* YNaTeS (space group R3m): r2SCAN+rVV10 electrons per atom (filled shells, Y 4d) 1.8, electrons per atom (filled shells, Te 5s) 1.7, band centre from the valence band top (filled shells, Te 5s) -10.28 eV, electrons per atom (filled shells, Te 5p) 4.8, band centre from the valence band top (filled shells, Te 5p) -1.78 eV, electrons per atom (filled shells, S 3p) 4.9
* FeCsO4 (space group Pnma): r2SCAN+U electrons per atom (filled shells, Cs 5p) 5.9, band centre from the valence band top (filled shells, Cs 5p) -5.94 eV, electrons per atom (filled shells, Fe 3d) 5.7, band centre from the valence band top (filled shells, Fe 3d) -5.31 eV, electrons per atom (filled shells, O 2p) 4.6, band centre from the valence band top (filled shells, O 2p) -2.67 eV
* La2MnCu3Ge4 (space group P-4m2): r²SCAN electrons per atom (filled shells, La 5d) 2.2, band centre from the Fermi level (filled shells, La 5d) -2.76 eV, electrons per atom (filled shells, La 4f) 0.2, band centre from the Fermi level (filled shells, La 4f) -1.85 eV, electrons per atom (filled shells, Mn 3d) 5.5, band centre from the Fermi level (filled shells, Mn 3d) -3.25 eV
* C20H36I2N4NiO2 (space group P-1): r2SCAN+rVV10 electrons per atom (filled shells, N 2p) 3.0, band centre from the valence band top (filled shells, N 2p) -6.39 eV, electrons per atom (filled shells, H 1s) 0.7, band centre from the valence band top (filled shells, H 1s) -5.96 eV, electrons per atom (filled shells, Ni 3d) 8.8, band centre from the valence band top (filled shells, Ni 3d) -0.83 eV
* C13H15N2O5PS (space group P-1): r2SCAN+rVV10 electrons per atom (filled shells, C 2p) 2.7, band centre from the valence band top (filled shells, C 2p) -5.02 eV, electrons per atom (filled shells, H 1s) 0.6, band centre from the valence band top (filled shells, H 1s) -5.29 eV, electrons per atom (filled shells, P 3p) 1.4, band centre from the valence band top (filled shells, P 3p) -5.54 eV
* SnTlSrNa (space group F-43m): r²SCAN electrons per atom (filled shells, Tl 6s) 1.8, band centre from the valence band top (filled shells, Tl 6s) -6.45 eV, electrons per atom (filled shells, Tl 6p) 2.0, band centre from the valence band top (filled shells, Tl 6p) -1.49 eV, electrons per atom (filled shells, Sn 5s) 1.7, band centre from the valence band top (filled shells, Sn 5s) -6.55 eV
* Cu5Au2Zn5 (space group C2/m): r²SCAN electrons per atom (filled shells, Cu 3d) 9.8, band centre from the Fermi level (filled shells, Cu 3d) -3.14 eV, electrons per atom (filled shells, Au 5d) 9.8, band centre from the Fermi level (filled shells, Au 5d) -5.40 eV, electrons per atom (filled shells, Zn 3d) 10, band centre from the Fermi level (filled shells, Zn 3d) -7.80 eV
* ZnFeTi (space group I4mm): r²SCAN electrons per atom (filled shells, Ti 3d) 3.1, band centre from the Fermi level (filled shells, Ti 3d) -1.74 eV, electrons per atom (filled shells, Fe 3d) 6.9, band centre from the Fermi level (filled shells, Fe 3d) -2.29 eV, electrons per atom (filled shells, Zn 3d) 9.9, band centre from the Fermi level (filled shells, Zn 3d) -7.32 eV
* La2InGaTe5 (space group Cmc21): r2SCAN+rVV10 electrons per atom (filled shells, La 5d) 1.9, electrons per atom (filled shells, La 4f) 0.2, band centre from the Fermi level (filled shells, La 4f) -2.23 eV, electrons per atom (filled shells, In 5s) 1.7, band centre from the Fermi level (filled shells, In 5s) -3.64 eV, electrons per atom (filled shells, In 5p) 1.4
* CrW3Nb4 (space group P4/mmm): r²SCAN electrons per atom (filled shells, Nb 4d) 4.2, band centre from the Fermi level (filled shells, Nb 4d) -2.13 eV, electrons per atom (filled shells, W 5d) 4.9, band centre from the Fermi level (filled shells, W 5d) -2.05 eV, electrons per atom (filled shells, Cr 3d) 5.1, band centre from the Fermi level (filled shells, Cr 3d) -1.44 eV
* lead bromapatite (Pb5P3O12Br): r²SCAN electrons per atom (filled shells, O 2p) 5.0, band centre from the valence band top (filled shells, O 2p) -2.92 eV, electrons per atom (filled shells, Br 4p) 5.4, band centre from the valence band top (filled shells, Br 4p) -1.33 eV
* C11H11Cl4N3OPd (space group P-1): r2SCAN+rVV10 electrons per atom (filled shells, N 2p) 3.2, band centre from the valence band top (filled shells, N 2p) -6.74 eV, electrons per atom (filled shells, H 1s) 0.6, band centre from the valence band top (filled shells, H 1s) -6.86 eV, electrons per atom (filled shells, Cl 3p) 5.5, band centre from the valence band top (filled shells, Cl 3p) -2.01 eV
* PtRhNiCr (space group Pmmm): r²SCAN electrons per atom (filled shells, Pt 5d) 8.9, band centre from the Fermi level (filled shells, Pt 5d) -4.03 eV
* Ir3Ta (space group P6_3/mmc): r²SCAN electrons per atom (filled shells, Ta 5d) 3.9, band centre from the Fermi level (filled shells, Ta 5d) -3.53 eV, electrons per atom (filled shells, Ir 5d) 7.8, band centre from the Fermi level (filled shells, Ir 5d) -3.65 eV
* Al4RhNi15 (space group P4/mmm): r²SCAN electrons per atom (filled shells, Ni 3d) 8.8, band centre from the Fermi level (filled shells, Ni 3d) -2.15 eV, electrons per atom (filled shells, Rh 4d) 8.4, band centre from the Fermi level (filled shells, Rh 4d) -3.31 eV, electrons per atom (filled shells, Al 3p) 2.4, band centre from the Fermi level (filled shells, Al 3p) -4.37 eV
* C6H7BrN2O3Pb (space group P2_1/c): r2SCAN+rVV10 electrons per atom (filled shells, Pb 6s) 2.0, band centre from the valence band top (filled shells, Pb 6s) -5.67 eV, electrons per atom (filled shells, Pb 6p) 1.0, band centre from the valence band top (filled shells, Pb 6p) -3.11 eV, electrons per atom (filled shells, C 2p) 2.4, band centre from the valence band top (filled shells, C 2p) -5.64 eV